Q: What does PBE+U give for Na4CuCrF8 [P4/mmm]?
A: The V/N is 14 Å^3/atom.